Task: estimate the PBEsol ΔSCF on r²SCAN+rVV10 geometries result for a surface C atom (bonded to 3 H, and to C of the adsorbate; 1.7 Å below the adsorbate-free surface's top heavy atom) beside reacted acetic acid (turned into C3H7O2 (with CH3 from the slab, on Si)) on amorphous SiO2 surface at a coverage of 4.1 Si-CH3 groups per nm² (θ = 0.69 nm⁻²) (remark: its lab check passed, but had no case like this; one small patch, and a learned potential made the glass; other products may be lower).
Answer: core-level C 1s binding energy (from the vacuum level of the adsorbate-free surface, calibrated to one measured line) 289.31 eV